Simulation summary

NiGeSe₃ in R-3, rhombohedral by r²SCAN+rVV10 → largest site-resolved magnetic moment 0.91 μ_B, spontaneous magnetization 0.11 T, absolute value of the spin polarization at EF 100 %, E(lowest non-FM order) − E(FM) 16 meV per magnetic atom
PtSn₂O₆ in Pnnm, orthorhombic by r2SCAN meta-GGA → mean atomic volume 13.2 A^3/atom